Computed values

RhMnAu₂S₄ (P2), 1/1 superlattice
functional: HISS
remark: doubtful: the cell isn't fully relaxed
density of states within about 0.4 eV of the Fermi level: 0.144 states/eV per atom
spin polarisation near the Fermi level: 99.81 %
largest spin moment on one atom: 3.994 μB

MgCaSrH₆ (P-3m1), 2/2 superlattice
functional: HSE
volume: 11.2 Å³/atom